r²SCAN run on Be4TiN4 (space group C2/c), neutral N vacancy (VN) finished: total magnetic moment difference (cell with one vacancy minus perfect cell) = 1 μB